First-principles data

We ran transition-state theory on r2SCAN+rVV10 on the reaction [C2H5S2]* + Ru(tmm)(CO)3 → [C2H5S2]Ru(tmm)(CO)2* + CO (Ru(tmm)(CO)3 = tricarbonyl(trimethylenemethane)ruthenium) at a full inhibitor layer of 1,2-ethanedithiol (bound by ethanedithiol → C2H5S2* + ½ H2; 3.2 per nm²) on clean (0001) surface of ruthenium (1.57 nm² cell, gas at 10 Pa) (remark: not checked against measurements; a spectator ligand has slipped on or left its metal; from a constrained structure, not a true saddle; the top may be a constrained point on the way into the layer; with estimated vibrations) and found that its log10(net TOF / s⁻¹) at 150 °C, without competing reactions is -12.9, its log10(net TOF / s⁻¹) at 250 °C, without competing reactions is -10.7 and its log10(net TOF / s⁻¹) at 350 °C, without competing reactions is -9.2. We ran r2SCAN+rVV10 on an inhibitor layer of dichlorodimethylsilane (bound by SiMe2Cl2 + H* → SiC2H6Cl* + HCl) on amorphous HfO2 surface bearing 6.7 OH groups per nm² (1.19 nm² cell, 0.8 molecules per nm²) (remark: one patch of a glass that a learned potential made) and found that its mean d(Si-O) of the bonds to the surface is 1.61 Å, its mean Bader charge of the largest adsorbed fragment of a molecule is 0.83 e and its Δμz of the cell relative to the uninhibited surface, with z along the outward normal and positive meaning positive end outward is -0.24 e Å. When the reaction Mo(cht)(CO)3 → C10H7MoO3* + H* (by C-H scission, on the surface's metal atoms; Mo(cht)(CO)3 = tricarbonyl(cycloheptatriene)molybdenum) at a full inhibitor layer of pyridine (bound by pyridine → C5H4N* + ½ H2; 4.5 per nm²), less one molecule per cell, on bare TiN(100) (1.78 nm² cell) is calculated with rev-vdW-DF2//r2SCAN+rVV10 (remark: not checked against measurements; a product has no bond to the surface, and might desorb), the ΔEr for forming the adsorbed products from the non-interacting reactants is 0.67 eV. When the reaction [C4H9S]* + MoO2Br2 → Br* + [C4H9S]MoO2Br* at a full inhibitor layer of butanethiol (bound by BuSH → C4H9S* + ½ H2; 6.1 per nm²), less one molecule per cell, on clean (110) surface of tungsten (1.48 nm² cell, gas at 10 Pa) is calculated with transition-state theory on rev-vdW-DF2//r2SCAN+rVV10 (remark: not checked against measurements; from a constrained structure, not a true saddle; the reference layer relaxed to a lower form; the top may be a constrained point on the way into the layer; with estimated vibrations), the log10 of the backward rate constant (s⁻¹) at 400 °C is -10.2 and the log10 of the reactive sticking coefficient at 400 °C is -5.1. When the reaction O-H* + Ru(EtCp)(NC4H4) → O-Ru(NC4H4)* + EtCpH (Ru(EtCp)(NC4H4) = (ethylcyclopentadienyl)(pyrrolyl)ruthenium) on methyl-functionalized amorphous SiO2 (model of SiOCH) with 2.8 Si-CH3/nm² and 1.4 OH/nm² (1.45 nm² cell, gas at 10 Pa) is calculated with transition-state theory on r2SCAN+rVV10 (remark: this method missed its lab check on sticking probabilities; a lower path may exist; one patch of a glass that a learned potential made; the slab may have a lower form), the decadic logarithm of the rate coefficient in s⁻¹ for reaction out of the adsorbed state at 250 °C is -10.0. When the reaction CoCp(CO)2 → Co(C5H5)(CO)* + CO* (CoCp(CO)2 = dicarbonyl(cyclopentadienyl)cobalt) at a full inhibitor layer of aniline (bound by aniline → C6H6N* + ½ H2; 5.4 per nm²), less one molecule per cell, on clean (111) surface of copper (1.48 nm² cell) is calculated with rev-vdW-DF2//r2SCAN+rVV10 (remark: not checked against measurements), the ΔEr for forming the adsorbed products from the non-interacting reactants is 1.75 eV.